formula  space group  method  volume [Å³ per atom]
BaAgAuF12  Pmm2  HSE06+D3  17.4
PtNi2B  Cmcm  DFT-PBEsol  10.3